Compound & Symmetry & Case & Theory & Remark & Result \\
\hline
Tl3BS3 & P2_1/m & Co(B), 1 in every 4 substituted & rVV10 & - & net spin moment of the cell 4 μB; largest spin moment on one atom 2.242 μB \\
V4CrCo & P4/mmm & (110) slab, slab thickness = 4.1 Å & r2SCAN+rVV10 & - & work function 4.62 eV \\
Sc2In3N5 & R3m & neutral Sc vacancy (site 2 of 2), 30-atom cell & DD-r2SCANH & - & net spin moment of the cell 3 μB; largest spin moment on one atom 0.770 μB \\
τ-manganese aluminum & P4/mmm & Ge(Al), 1 in every 16 substituted & PET-OMat-S (machine-learned potential) & - & substitution energy 0.41 eV \\
W3MoS7Se & Pm & Br substituting for S (site 6 of 7), 1 in 28 & MS-B86bl & doubtful: it includes the strain energy of another functional's geometry & substitution energy 2.41 eV \\
TiTa6Nb2 & P-3m1 & (11-20) surface, 9.2 Å film & PBEsol & doubtful & density of states within about 0.2 eV of the Fermi level 1.409 states/eV per atom \\
Sc2ZnN & Cmcm & (001) slab, slab thickness = 6.6 Å & r2SCAN+D3(BJ) & - & surface energy 1.76 J/m² \\
Mo3B2 & P4/mbm & As(Mo) (6-fold site), 1 in every 18 substituted & r²SCAN & - & lattice constant a 6.017 Å; lattice constant c 3.163 Å; mean distance from the doped site to its 6 nearest neighbours 2.451 Å; change in volume per atom 0.757 % \\
Nb4W3 & Fmmm & - & PBEsol & doubtful: it relaxed to a cell whose proportions differ from the given one's by over 8% & density of states within about 0.4 eV of the Fermi level 0.780 states/eV per atom \\
sigma-nickel diphosphate & - & V(O)⁰ (site 1 of 4), 44-atom host supercell & BEEF-vdW & not the ground state & net spin moment of the cell 16 μB; largest spin moment on one atom 1.650 μB \\
MnGaSi & I4/mmm & - & PBEsol & - & formation energy -0.32 eV per atom \\
ZrI2Cl & Amm2 & V(I)⁰ (site 3 of 3), 32-atom supercell, elemental reference states & rVV10 & - & formation energy 3.41 eV \\